Calculated properties

[r²SCAN] amorphous oxide with a metal composition of In:Ga:Zn = 2:1:3, In atom (bonded to 5 O; 3.41 Å from the defect) at interstitial H (charge -1; as H on metal; nearest metals Ga at 1.7 Å, Zn at 2.0 Å, Zn at 2.4 Å, Zn at 2.8 Å and Zn at 3.2 Å) (remark: not checked against measurements; a learned potential made the glass; usually not the lowest form at this charge; without the cell's charged background, about 0.2 eV higher per unit of positive charge; with the core hole its sign may differ): In 1s BE shift (initial state only) vs. mean In BE of the defect-free film = -0.48 eV, initial-state In 1s core-level shift (CLS) from the same atom's binding energy in the pristine structure = 0.13 eV
[r²SCAN] amorphous oxide with a metal composition of In:Ga:Zn = 10:1:1, In atom (bonded to 6 O; 2.97 Å from the defect) at an O vacancy holding two H (charge 0; as two H on metals; the missing O was bonded to 4 In; nearest metals In at 2.1 Å, In at 2.2 Å, In at 2.3 Å, In at 2.3 Å and In at 3.4 Å) (remark: not checked against measurements; a learned potential made the glass; with the core hole its sign may differ): In 1s BE shift (initial state only) vs. mean In BE of the defect-free film = -0.09 eV, initial-state In 1s core-level shift (CLS) from the same atom's binding energy in the pristine structure = 0.15 eV
[r²SCAN] amorphous oxide with a metal composition of In:Ga:Zn = 5:1:3, In atom (with a share of the trapped electrons; neighbours O at 2.12, 2.14, 2.25 and 2.32 Å; nearest metal Zn at 2.62 Å; 3.66 Å from the defect) at interstitial H (charge -1; as a hydroxyl; nearest metals Zn at 2.4 Å, In at 2.6 Å, Zn at 2.6 Å, In at 2.7 Å and Zn at 2.9 Å) (remark: not checked against measurements; a learned potential made the glass; it may ionize in a larger cell; metals trap two of the electrons, and in HSE06 such forms are almost never as stable as charge +1; includes a lasting rearrangement of the glass; without the cell's charged background, about 0.2 eV higher per unit of positive charge; with the core hole its sign may differ): In 1s BE shift (initial state only) vs. mean In BE of the defect-free film = -0.30 eV, initial-state In 1s core-level shift (CLS) from the same atom's binding energy in the pristine structure = -0.39 eV
[r²SCAN] amorphous oxide with a metal composition of In:Ga:Zn = 1:1:2, In atom (bonded to 5 O; 3.90 Å from the defect) at an O vacancy (charge +2; the missing O was bonded to 2 In and 2 Zn; nearest metals In at 2.0 Å, Zn at 2.4 Å, In at 2.5 Å, Zn at 3.2 Å and Zn at 3.3 Å) (remark: not checked against measurements; a learned potential made the glass; includes a lasting rearrangement of the glass; without the cell's charged background, about 0.2 eV higher per unit of positive charge; with the core hole its sign may differ): In 1s BE shift (initial state only) vs. mean In BE of the defect-free film = 0.41 eV, initial-state In 1s core-level shift (CLS) from the same atom's binding energy in the pristine structure = 0.53 eV
[r²SCAN] amorphous In-Ga-Zn oxide (In:Ga:Zn = 2:1:1), In atom (bonded to 5 O; 3.36 Å from the defect) at interstitial H (charge +1; as a hydroxyl; nearest metals Ga at 2.3 Å, Zn at 2.5 Å, In at 2.7 Å, Ga at 2.7 Å and Zn at 2.8 Å) (remark: not checked against measurements; a learned potential made the glass; without the cell's charged background, about 0.2 eV higher per unit of positive charge; with the core hole its sign may differ): In 1s BE shift (initial state only) vs. mean In BE of the defect-free film = -0.08 eV, initial-state In 1s core-level shift (CLS) from the same atom's binding energy in the pristine structure = 0.03 eV
[r²SCAN] amorphous ternary oxide containing indium and gallium in a mole ratio of 3 to 1, In atom (bonded to 6 O; 2.70 Å from the defect) at interstitial H (charge +1; as a hydroxyl; nearest metals In at 2.5 Å, In at 2.7 Å, In at 2.7 Å, In at 2.9 Å and In at 3.0 Å) (remark: not checked against measurements; a learned potential made the glass; includes a lasting rearrangement of the glass; without the cell's charged background, about 0.2 eV higher per unit of positive charge; with the core hole its sign may differ): In 1s BE shift (initial state only) vs. mean In BE of the defect-free film = 0.23 eV, initial-state In 1s core-level shift (CLS) from the same atom's binding energy in the pristine structure = 0.31 eV
[r²SCAN] amorphous ternary oxide containing indium and zinc in a mole ratio of 2 to 1, In atom (bonded to 4 O; to 5 O without the defect; 2.55 Å from the defect) at an O vacancy holding one H (charge +1; as H on metal; the missing O was bonded to 2 In and 2 Zn; nearest metals In at 2.1 Å, Zn at 2.2 Å, Zn at 2.6 Å, In at 2.6 Å and Zn at 3.3 Å) (remark: not checked against measurements; a learned potential made the glass; without the cell's charged background, about 0.2 eV higher per unit of positive charge; with the core hole its sign may differ): In 1s BE shift (initial state only) vs. mean In BE of the defect-free film = 0.26 eV, initial-state In 1s core-level shift (CLS) from the same atom's binding energy in the pristine structure = 0.40 eV
[r²SCAN] amorphous phase of InGaZnO4 (270 K/ps quench), In atom (bonded to 5 O; 2.84 Å from the defect) at an O vacancy holding one H (charge +1; as H on metal; the missing O was bonded to 2 In, 1 Ga and 1 Zn; nearest metals Ga at 1.8 Å, Zn at 2.2 Å, In at 2.6 Å, In at 2.8 Å and Ga at 3.3 Å) (remark: not checked against measurements; a learned potential made the glass; without the cell's charged background, about 0.2 eV higher per unit of positive charge; with the core hole its sign may differ): In 1s BE shift (initial state only) vs. mean In BE of the defect-free film = 0.26 eV, initial-state In 1s core-level shift (CLS) from the same atom's binding energy in the pristine structure = 0.56 eV
[r²SCAN] amorphous In-Ga-Zn oxide (In:Ga:Zn = 1:2:1), In atom (bonded to 6 O; 2.68 Å from the defect) at interstitial H (charge +1; as a hydroxyl; nearest metals Ga at 2.4 Å, In at 2.6 Å, In at 2.7 Å, In at 2.9 Å and In at 3.0 Å) (remark: not checked against measurements; a learned potential made the glass; without the cell's charged background, about 0.2 eV higher per unit of positive charge; with the core hole its sign may differ): In 1s BE shift (initial state only) vs. mean In BE of the defect-free film = -0.36 eV, initial-state In 1s core-level shift (CLS) from the same atom's binding energy in the pristine structure = 0.09 eV
[r²SCAN] amorphous oxide with a metal composition of In:Ga:Zn = 1:1:4, In atom (bonded to 5 O; 3.40 Å from the defect) at an O vacancy holding two H (charge +2; as one H on metal and a hydroxyl; the missing O was bonded to 2 Ga and 1 Zn; nearest metals Ga at 1.8 Å, Zn at 1.9 Å, Ga at 2.0 Å, Ga at 3.2 Å and Ga at 3.4 Å) (remark: not checked against measurements; a learned potential made the glass; without the cell's charged background, about 0.2 eV higher per unit of positive charge; with the core hole its sign may differ): In 1s BE shift (initial state only) vs. mean In BE of the defect-free film = 0.34 eV, initial-state In 1s core-level shift (CLS) from the same atom's binding energy in the pristine structure = 0.20 eV
[r²SCAN] amorphous ternary oxide containing indium and gallium in a mole ratio of 2 to 1, In atom (bonded to 5 O; 3.63 Å from the defect) at an O vacancy (charge +2; the missing O was bonded to 2 In and 1 Ga; nearest metals Ga at 1.8 Å, In at 2.5 Å, In at 2.6 Å, In at 2.9 Å and In at 3.4 Å) (remark: not checked against measurements; a learned potential made the glass; includes a lasting rearrangement of the glass; without the cell's charged background, about 0.2 eV higher per unit of positive charge; with the core hole its sign may differ): In 1s BE shift (initial state only) vs. mean In BE of the defect-free film = -0.06 eV, initial-state In 1s core-level shift (CLS) from the same atom's binding energy in the pristine structure = 0.07 eV
[r²SCAN] amorphous In-Ga-Zn oxide (In:Ga:Zn = 3:2:1), In atom (with a share of the trapped electrons; neighbours O at 2.23, 2.23, 2.24 and 2.38 Å; nearest metal In at 2.81 Å; 4.25 Å from the defect) at interstitial H (charge -1; as a hydroxyl; nearest metals Zn at 2.3 Å, Ga at 2.5 Å, In at 2.7 Å, In at 2.7 Å and In at 2.7 Å) (remark: not checked against measurements; a learned potential made the glass; it may ionize in a larger cell; metals trap two of the electrons, and in HSE06 such forms are almost never as stable as charge +1; includes a lasting rearrangement of the glass; without the cell's charged background, about 0.2 eV higher per unit of positive charge; with the core hole its sign may differ): In 1s BE shift (initial state only) vs. mean In BE of the defect-free film = 0.49 eV, initial-state In 1s core-level shift (CLS) from the same atom's binding energy in the pristine structure = 0.20 eV
[r²SCAN] amorphous ternary oxide containing indium and gallium in a mole ratio of 1 to 1, In atom (bonded to 6 O; 3.05 Å from the defect) at interstitial H (charge -1; as a hydroxyl; nearest metals Ga at 2.4 Å, Ga at 2.5 Å, Ga at 2.5 Å, Ga at 2.8 Å and In at 2.9 Å) (remark: not checked against measurements; a learned potential made the glass; it may ionize in a larger cell; metals trap two of the electrons, and in HSE06 such forms are almost never as stable as charge +1; includes a lasting rearrangement of the glass; without the cell's charged background, about 0.2 eV higher per unit of positive charge; with the core hole its sign may differ): In 1s BE shift (initial state only) vs. mean In BE of the defect-free film = 0.04 eV, initial-state In 1s core-level shift (CLS) from the same atom's binding energy in the pristine structure = -0.07 eV
[r²SCAN] am-In2O3, In atom (bonded to 5 O; 3.64 Å from the defect) at interstitial H (charge -1; as H on metal; nearest metals In at 1.8 Å, In at 1.9 Å, In at 3.2 Å, In at 3.3 Å and In at 3.4 Å) (remark: not checked against measurements; a learned potential made the glass; usually not the lowest form at this charge; includes a lasting rearrangement of the glass; without the cell's charged background, about 0.2 eV higher per unit of positive charge; with the core hole its sign may differ): In 1s BE shift (initial state only) vs. mean In BE of the defect-free film = 0.43 eV, initial-state In 1s core-level shift (CLS) from the same atom's binding energy in the pristine structure = 0.08 eV
[r²SCAN] amorphous oxide with a metal composition of In:Ga:Zn = 4:2:3, In atom (bonded to 5 O; 3.10 Å from the defect) at interstitial H (charge +1; as a hydroxyl; nearest metals Zn at 2.5 Å, In at 2.6 Å, In at 2.9 Å, In at 3.1 Å and Ga at 3.2 Å) (remark: not checked against measurements; a learned potential made the glass; without the cell's charged background, about 0.2 eV higher per unit of positive charge; with the core hole its sign may differ): In 1s BE shift (initial state only) vs. mean In BE of the defect-free film = 0.67 eV, initial-state In 1s core-level shift (CLS) from the same atom's binding energy in the pristine structure = 0.49 eV
[r²SCAN] amorphous ternary oxide containing indium and zinc in a mole ratio of 1 to 3, In atom (bonded to 6 O; 3.02 Å from the defect) at interstitial H (charge -1; as a hydroxyl; nearest metals Zn at 2.6 Å, In at 2.7 Å, In at 2.8 Å, Zn at 2.9 Å and Zn at 2.9 Å) (remark: not checked against measurements; a learned potential made the glass; it may ionize in a larger cell; metals trap two of the electrons, and in HSE06 such forms are almost never as stable as charge +1; without the cell's charged background, about 0.2 eV higher per unit of positive charge; with the core hole its sign may differ): In 1s BE shift (initial state only) vs. mean In BE of the defect-free film = -0.15 eV, initial-state In 1s core-level shift (CLS) from the same atom's binding energy in the pristine structure = 0.13 eV
[r²SCAN] amorphous ternary oxide containing indium and zinc in a mole ratio of 5 to 1, In atom (bonded to 6 O; 3.92 Å from the defect) at interstitial H (charge -1; as H on metal; nearest metals In at 1.9 Å, In at 2.3 Å, Zn at 2.6 Å, Zn at 2.9 Å and In at 3.2 Å) (remark: not checked against measurements; a learned potential made the glass; usually not the lowest form at this charge; without the cell's charged background, about 0.2 eV higher per unit of positive charge; with the core hole its sign may differ): In 1s BE shift (initial state only) vs. mean In BE of the defect-free film = 0.29 eV, initial-state In 1s core-level shift (CLS) from the same atom's binding energy in the pristine structure = -0.09 eV
[r²SCAN] amorphous In-Ga-Zn oxide (In:Ga:Zn = 2:2:1), In atom (bonded to 6 O; 3.70 Å from the defect) at interstitial H (charge -1; as a hydroxyl; nearest metals Ga at 2.4 Å, Zn at 2.4 Å, Ga at 2.6 Å, In at 2.8 Å and Zn at 2.9 Å) (remark: not checked against measurements; a learned potential made the glass; it may ionize in a larger cell; metals trap two of the electrons, and in HSE06 such forms are almost never as stable as charge +1; without the cell's charged background, about 0.2 eV higher per unit of positive charge; with the core hole its sign may differ): In 1s BE shift (initial state only) vs. mean In BE of the defect-free film = 0.79 eV, initial-state In 1s core-level shift (CLS) from the same atom's binding energy in the pristine structure = 0.28 eV
[r²SCAN] amorphous oxide with a metal composition of In:Ga:Zn = 2:1:2, In atom (bonded to 5 O; 3.91 Å from the defect) at interstitial H (charge -1; as H on metal; nearest metals Zn at 1.7 Å, Zn at 1.7 Å, In at 2.7 Å, In at 3.2 Å and Zn at 3.4 Å) (remark: not checked against measurements; a learned potential made the glass; usually not the lowest form at this charge; without the cell's charged background, about 0.2 eV higher per unit of positive charge; with the core hole its sign may differ): In 1s BE shift (initial state only) vs. mean In BE of the defect-free film = -0.62 eV, initial-state In 1s core-level shift (CLS) from the same atom's binding energy in the pristine structure = -0.17 eV
[r²SCAN] amorphous ternary oxide containing indium and gallium in a mole ratio of 1 to 5, In atom (bonded to 5 O; to 6 O without the defect; 3.24 Å from the defect) at interstitial H (charge +1; as a hydroxyl; nearest metals Ga at 2.3 Å, Ga at 2.4 Å, Ga at 2.5 Å, In at 3.1 Å and In at 3.2 Å) (remark: not checked against measurements; a learned potential made the glass; without the cell's charged background, about 0.2 eV higher per unit of positive charge; with the core hole its sign may differ): In 1s BE shift (initial state only) vs. mean In BE of the defect-free film = 0.08 eV, initial-state In 1s core-level shift (CLS) from the same atom's binding energy in the pristine structure = 0.18 eV
[r²SCAN] amorphous In-Ga-Zn oxide (In:Ga:Zn = 3:1:1), In atom (bonded to 5 O; to 6 O without the defect; 3.14 Å from the defect) at an O vacancy (charge +2; the missing O was bonded to 2 In and 2 Zn; nearest metals Zn at 2.2 Å, Zn at 2.7 Å, In at 2.9 Å, Ga at 3.1 Å and Ga at 3.1 Å) (remark: not checked against measurements; a learned potential made the glass; without the cell's charged background, about 0.2 eV higher per unit of positive charge; with the core hole its sign may differ): In 1s BE shift (initial state only) vs. mean In BE of the defect-free film = 0.27 eV, initial-state In 1s core-level shift (CLS) from the same atom's binding energy in the pristine structure = 0.44 eV
[r²SCAN] amorphous In-Ga-Zn oxide (In:Ga:Zn = 3:1:2), In atom (with a share of the trapped electrons; neighbours O at 2.10, 2.12, 2.29 and 2.55 Å; nearest metal In at 2.84 Å; 2.72 Å from the defect) at interstitial H (charge -1; as a hydroxyl; nearest metals Ga at 2.4 Å, In at 2.6 Å, Zn at 2.7 Å, In at 2.7 Å and In at 2.9 Å) (remark: not checked against measurements; a learned potential made the glass; metals trap two of the electrons, and in HSE06 such forms are almost never as stable as charge +1; includes a lasting rearrangement of the glass; without the cell's charged background, about 0.2 eV higher per unit of positive charge; with the core hole its sign may differ): In 1s BE shift (initial state only) vs. mean In BE of the defect-free film = 0.46 eV, initial-state In 1s core-level shift (CLS) from the same atom's binding energy in the pristine structure = 0.92 eV
[r²SCAN] amorphous In-Ga-Zn oxide (In:Ga:Zn = 2:3:1), In atom (bonded to 5 O; to 6 O without the defect; 2.64 Å from the defect) at an O vacancy holding one H (charge +1; as H on metal; the missing O was bonded to 1 In, 2 Ga and 1 Zn; nearest metals Ga at 2.0 Å, Ga at 2.2 Å, Zn at 2.2 Å, In at 2.6 Å and Ga at 2.9 Å) (remark: not checked against measurements; a learned potential made the glass; includes a lasting rearrangement of the glass; without the cell's charged background, about 0.2 eV higher per unit of positive charge; with the core hole its sign may differ): In 1s BE shift (initial state only) vs. mean In BE of the defect-free film = 0.23 eV, initial-state In 1s core-level shift (CLS) from the same atom's binding energy in the pristine structure = 0.28 eV